Simulation summary

We ran r2SCAN+U on La4Mo3O12 [P-1, #2] and found that its shear modulus μ is 72 GPa and its elastic modulus is 187 GPa.

We ran r2SCAN+rVV10 on Y3AsS3 [Pm-3m, #221] and found that its shear modulus μ is 53 GPa and its elastic modulus is 130 GPa.